Calculated properties

## TiW<sub>2</sub>B<sub>4</sub> in Immm
DFT-r2SCAN results
energy of formation: -0.69 eV/atom

## YPdPb in F-43m
r²SCAN+rVV10 results
energy of formation: -0.78 eV/atom

## GdHI in P-6m2
DFT-r2SCAN results
density: 7.13 g/cm³
energy above competing phases: 257 meV/atom
cohesive energy: 3.43 eV/atom
states at Fermi level: 0.58 per eV per atom

## MgO: MgO with 2 B and 1 H added, and 2 Mg removed, in charge state +1, structure 2fb7a2
Our DFT code (PBEsol) results
energy from the start: -2.35 eV

## Sr<sub>4</sub>Bi<sub>2</sub>O in I4/mmm
DFT-HSE06 results
computed band gap: 1.42 eV

## NpNiBN in P4/nmm
DFT-r2SCAN results
net moment: 0.90 μB/atom

## BOF in Pca21
r²SCAN+D4 results
energy of formation: -2.77 eV/atom
observed: B3O3F3 (phase not stated): formation enthalpy -2454 kJ/mol, or -2.826 eV/atom (298.15 K, solution calorimetry)

## H2N–Si(CH2)–S–Si–OH dimers at +0.5% strain
VASP (PBE, half hole) results
N 1s shift: -0.47 eV
Si 2p shift of the right atom: 1.46 eV